DFT results

W7Si3 (No. 194) by r²SCAN => ΔEf 0.1 eV/atom
La2Co4Cu5Ag (No. 47) by r²SCAN => ΔEf 0.0 eV/atom